Computed values

r2SCAN gives a neutral Va_Au center in AlAu₂Mn (#194) (32-atom cell) an average outward relaxation of the first-neighbor shell around the defect of -0.201 Å and a maximum host-atom displacement of 1.335 Å.
r2SCAN gives a neutral Va_Ta center (site 1 of 3) in Ru₆NbTa₅ (#12) (24-atom cell) an average outward relaxation of the first-neighbor shell around the defect of 0.072 Å and a maximum host-atom displacement of 0.221 Å.
PBEsol gives a neutral Fe_Ta center in InFe₄Ta (#216) (24-atom cell) an average outward relaxation of the first-neighbor shell around the defect of -0.015 Å and a maximum host-atom displacement of 0.087 Å.
r2SCAN predicts that a neutral Te_Sc center (site 2 of 3) in Sc₅SbTe₅ (#2) (33-atom cell) has an average outward relaxation of the first-neighbor shell around the defect of 0.355 Å and a maximum host-atom displacement of 1.505 Å.
r²SCAN+D3(BJ) predicts that a neutral Se vacancy in W2S3Se (P3m1) (24-atom cell) has an average outward relaxation of the first-neighbor shell around the defect of -0.065 Å and a maximum host-atom displacement of 0.081 Å.
r²SCAN+D3(BJ) gives a neutral Ti_Mo center (site 3 of 3) in Mo₃TiS₆Se₂ (#6) (24-atom cell) an average outward relaxation of the first-neighbor shell around the defect of -0.004 Å and a maximum host-atom displacement of 0.028 Å.
r2SCAN gives a neutral Va_In center (next to 3 As and 1 Sb) in AlIn₃As₃Sb (#25) (32-atom cell) an average outward relaxation of the first-neighbor shell around the defect of -0.358 Å and a maximum host-atom displacement of 0.581 Å.
r2SCAN predicts that a neutral Al vacancy (next to 6 Al, 2 Cu and 2 Ir) in TiIrCuAl6 (P4mm) (36-atom cell) has an average outward relaxation of the first-neighbor shell around the defect of -0.094 Å and a maximum host-atom displacement of 0.487 Å.
r2SCAN gives a neutral Nb_Ru center (site 2 of 2) in Ru₃Nb₅ (#123) (32-atom cell) an average outward relaxation of the first-neighbor shell around the defect of 0.007 Å and a maximum host-atom displacement of 0.025 Å.
r²SCAN+D3(BJ) predicts that a neutral Sn vacancy (site 1 of 3) in HfSn3S4Se4 (P3m1) (36-atom cell) has an average outward relaxation of the first-neighbor shell around the defect of -0.192 Å and a maximum host-atom displacement of 2.754 Å.
r2SCAN predicts that a neutral Va_Pt center (next to 4 Cu and 8 Pt) in CuPt₃ (#65) (32-atom cell) has an average outward relaxation of the first-neighbor shell around the defect of -0.049 Å and a maximum host-atom displacement of 0.079 Å.
r2SCAN gives a neutral Va_Pt center (next to 6 Ag and 6 Pt) in Ag₂Pt₃ (#166) (35-atom cell) an average outward relaxation of the first-neighbor shell around the defect of -0.033 Å and a maximum host-atom displacement of 0.072 Å.